Simulation summary

single Nb adatom at a type-A step edge (square microfacet) of Ag(111)
functional: transition-state theory on r2SCAN+rVV10
remark: this method missed its lab check on barriers; the adatom is metastable, as it's lower once it enters or rearranges the surface
step-edge diffusion hop rate per path along the lower side of the step at 25 °C: 7.1e+06 s⁻¹
step-edge diffusion hop rate per path along the lower side of the step at 100 °C: 9.3e+07 s⁻¹
step-edge diffusion hop rate per path along the lower side of the step at 250 °C: 1.7e+09 s⁻¹
step-edge diffusion hop rate per path along the lower side of the step at 400 °C: 8.9e+09 s⁻¹